{"compound": "MgLu4Pd2Zn", "space_group": "R-3m, no. 166", "system": "(0001) in-plane biaxial strain of +2.4%", "method": "PBE", "DOS within ~0.2 eV of E_F [states/eV per atom]": 0.562, "strain energy per atom [meV atom⁻¹]": 9.522, "mean in-plane stress σ_∥ (positive = tensile) [GPa]": 2.850}
{"compound": "GePb3C3Sn", "space_group": "Pm, no. 6", "system": "biaxially strained by +2% in the (100) plane, cell otherwise fixed", "method": "PBEsol", "DOS within ~0.2 eV of E_F [states/eV per atom]": 0.194, "mean in-plane stress σ_∥ (positive = tensile) [GPa]": 3.399}
{"compound": "NiCu2Zn", "space_group": "P4/mmm, no. 123", "method": "revPBE", "DOS within ~0.2 eV of E_F [states/eV per atom]": 0.302, "mean Fermi velocity ⟨v_F⟩ [10⁵ m/s]": 6.041}
{"compound": "VMoN2", "space_group": "P4/mmm, no. 123", "method": "PBEsol", "DOS within ~0.2 eV of E_F [states/eV per atom]": 0.812, "mean Fermi velocity ⟨v_F⟩ [10⁵ m/s]": 3.937, "spin polarisation near the Fermi level [%]": 9.29, "highest spin moment of any atom [Bohr magnetons]": 0.251}
{"compound": "CrNbCN", "space_group": "R3m", "method": "r2SCAN", "remark": "doubtful", "DOS within ~0.2 eV of E_F [states/eV per atom]": 0.177, "spin polarisation near the Fermi level [%]": -96.08}
{"compound": "SrCaRu2O6", "space_group": "I-42m", "system": "-1.6% biaxial strain in the (001) plane", "method": "r2SCAN", "remark": "doubtful: the average over energy may be far from the value at the Fermi level itself, and can even change the other way", "DOS within ~0.2 eV of E_F [states/eV per atom]": 0.260}
{"compound": "PdNi3Ge4", "space_group": "Pm, no. 6", "method": "PBE", "DOS within ~0.2 eV of E_F [states/eV per atom]": 0.332}
{"compound": "SrAuSi3", "space_group": "I4mm, no. 107", "method": "revPBE+D3(BJ)", "DOS within ~0.2 eV of E_F [states/eV per atom]": 0.243}
{"compound": "Mg7Mn", "space_group": "Fm-3m, no. 225", "method": "WC", "remark": "not the ground state", "DOS within ~0.2 eV of E_F [states/eV per atom]": 0.684, "spin polarisation near the Fermi level [%]": -38.41, "highest spin moment of any atom [Bohr magnetons]": 3.825}
{"compound": "HfTaGe2Si2", "space_group": "C2, no. 5", "method": "vdW-DF-cx", "DOS within ~0.2 eV of E_F [states/eV per atom]": 0.273}
{"compound": "TiN", "space_group": "P63/mmc", "method": "PBEsol", "DOS within ~0.2 eV of E_F [states/eV per atom]": 0.476, "mean Fermi velocity ⟨v_F⟩ [10⁵ m/s]": 4.937}
{"compound": "VRuNiSi", "space_group": "I-4m2", "system": "at 16 GPa", "method": "PBE", "DOS within ~0.2 eV of E_F [states/eV per atom]": 0.914, "mean Fermi velocity ⟨v_F⟩ [10⁵ m/s]": 2.182, "spin polarisation near the Fermi level [%]": -16.63, "highest spin moment of any atom [Bohr magnetons]": 0.666}
{"compound": "Ge3C", "space_group": "P3m1, no. 156", "system": "(0001) in-plane biaxial strain of +1.6%", "method": "WC", "DOS within ~0.2 eV of E_F [states/eV per atom]": 0.183}
{"compound": "InSbTe3", "space_group": "R3m, no. 160", "method": "PBE+D3(BJ)", "remark": "doubtful", "DOS within ~0.2 eV of E_F [states/eV per atom]": 0.176}
{"compound": "Zr2PtNi", "space_group": "P4/mmm", "method": "RPBE", "DOS within ~0.2 eV of E_F [states/eV per atom]": 1.167, "mean Fermi velocity ⟨v_F⟩ [10⁵ m/s]": 3.839}
{"compound": "LuPtIn2", "space_group": "P4/mmm, no. 123", "method": "r2SCAN", "DOS within ~0.2 eV of E_F [states/eV per atom]": 0.501, "mean Fermi velocity ⟨v_F⟩ [10⁵ m/s]": 7.403}